Calculated properties

monoclinic AlNbO4, vacant O site, 4i site at (0.37, 0, 0.81); r2SCAN with HSE06 band edges; ZPL position for hole capture by a center of charge +1 3.25 eV; relaxation energy for hole capture in charge state +1 0.93 eV; average phonon energy ⟨ħω⟩ for hole trapping at a defect of charge +1 86 meV; Huang–Rhys factor S (lower bound, hole capture, q = +1) 10.8; crossing-point barrier for nonradiative multiphonon hole capture by the center in charge state +1 1.46 eV; peak photon energy emitted if hole capture by the +1 charge state is radiative 2.32 eV
AgCuCdSnSe4 (I-4, No. 82), Fe-for-Sn substitution; r2SCAN+rVV10 with HSE06 band edges (remark: further charges may be stable); no. of unpaired electrons for defect charge 0 4; no. of unpaired electrons for defect charge -1 5
BaAuScTe3 (barium gold scandium telluride) (P21/m, No. 11), (100) facet, Au termination above Te; r2SCAN+rVV10; isotropic part of the surface stress tensor (positive for tension) 0.2 N/m
DyMgIn (P-62m), (10-10) surface, ending in Mg over DyMgIn; r²SCAN; workfunction 3.48 eV